Computed values

* arsenic triselenide (As₂Se₃) in C2/m, no. 12, Pt atom occupying an As lattice site (Pt_As), on the 4i site with 6 Se neighbours at a mean 2.68 Å: r2SCAN+rVV10 (remark: this charge state isn't settled) Pt–Se nearest-neighbour bond length for charge +1 2.49 Å, displacement of Pt from the lattice site in charge state +1 0.16 Å, Pt–Se nearest-neighbour bond length for charge -3 2.40 Å, displacement of Pt from the lattice site in charge state -3 1.40 Å